{"compound": "tetragonal TaSnBa₂O₆", "space_group": "P4/mmm", "method": "LAK", "density of states within about 0.2 eV of the Fermi level [states/eV per atom]": 0.098}
{"compound": "trigonal PtLi₂C₂", "space_group": "P3̄m1", "system": "[112̄0] axis strained by +1%, remaining dimensions unchanged", "method": "PBE", "density of states within about 0.2 eV of the Fermi level [states/eV per atom]": 0.023, "energy relative to the unstrained cell [meV/atom]": 0.124, "uniaxial stress, positive in tension [GPa]": 0.513}
{"compound": "monoclinic MoW₂Nb", "space_group": "P2/m", "system": "+2% (001) biaxial strain", "method": "AM05", "density of states within about 0.2 eV of the Fermi level [states/eV per atom]": 0.425, "mean Fermi velocity [10⁵ m/s]": 7.663, "energy relative to the unstrained cell [meV/atom]": 17.25, "mean in-plane stress, positive in tension [GPa]": 8.600}
{"compound": "Hf2ZrTiN4", "space_group": "P2/m", "system": "-1.5% biaxial strain in the (001) plane", "method": "PBE", "density of states within about 0.2 eV of the Fermi level [states/eV per atom]": 0.376}
{"compound": "hexagonal InPdLu", "space_group": "P6̄2m", "system": "-2% (0001) biaxial strain", "method": "PBE", "density of states within about 0.2 eV of the Fermi level [states/eV per atom]": 0.634}
{"compound": "monoclinic NiPd₂PtSi₄", "space_group": "Pm", "method": "PBEsol", "density of states within about 0.2 eV of the Fermi level [states/eV per atom]": 0.303}
{"compound": "PdSn", "space_group": "Pm-3m", "method": "PBE", "density of states within about 0.2 eV of the Fermi level [states/eV per atom]": 0.447, "mean Fermi velocity [10⁵ m/s]": 8.349}
{"compound": "rhombohedral VNbC₂", "space_group": "R3̄m", "method": "WC", "density of states within about 0.2 eV of the Fermi level [states/eV per atom]": 0.435, "mean Fermi velocity [10⁵ m/s]": 4.854}